First-principles data

Q: What does r²SCAN give for orthorhombic WVB3 in #63?
A: The volume is 8.8 Å3/atom.

Q: What does r²SCAN give for orthorhombic CdZn4Si2O10 in #20?
A: The heat of formation is -1.90 eV per atom.

Task: estimate the r²SCAN result for InAs(001) with a RhSi overlayer.
Answer: specific interface energy γi 1.37 J m-2

Task: estimate the r²SCAN result for Si(110) with a Na overlayer.
Answer: specific interface energy γi 0.450 J m-2

Q: What does G0W0 with spin-orbit coupling give for tetragonal SnGa4ZnBeGeP8 in #113?
A: The calculated band gap is 1.84 eV.

Q: What does r²SCAN+rVV10 give for F-43m BeSe(110) on P3121 AlAsO4(10-12), fit 2?
A: The d_min (film–substrate) is 1.50 angstrom.

Task: estimate the r²SCAN result for cubic Zr3MgO in #221.
Answer: first-stage gravimetric Mg uptake capacity 23.2 %

Task: estimate the r²SCAN+rVV10 with HSE06 band edges result for Fm-3m LaTe(100)/Fm-3m NaF(100), coincidence cell 2 (remark: this method failed a lab check: a barrier's change between two metals on one substrate).
Answer: n-type SBH 1.46 eV and p-type SBH 7.37 eV